Formula	Case	Theory	Remark	Nuclear quadrupole coupling constant C_Q of ⁷¹Ga [MHz]
InGaZnO4 in the amorphous state	Ga atom (bonded to 4 O; 3.73 Å from the defect) at interstitial H (charge +1; as a hydroxyl; nearest metals In at 2.6 Å, In at 2.7 Å, Ga at 3.0 Å, Ga at 3.0 Å and Zn at 3.4 Å)	HSE06 on r2SCAN geometries	such values missed their lab check; a learned potential made the glass	20.9